Task: estimate the r²SCAN result for Sb_Se in cubic MgZn7Se8 in F-43m (ordered alloy, 16e Wyckoff site, 4-fold Zn coordination, average bond length 2.47 Å).
Answer: nearest-neighbor Sb-Zn distance (charge state +1) 2.57 Å, Sb off-site displacement, q = +1 0.06 Å, nearest-neighbor Sb-Zn distance (charge state 0) 2.54 Å, Sb off-site displacement, q = 0 0.03 Å, nearest-neighbor Sb-Zn distance (charge state -1) 2.51 Å and Sb off-site displacement, q = -1 0.01 Å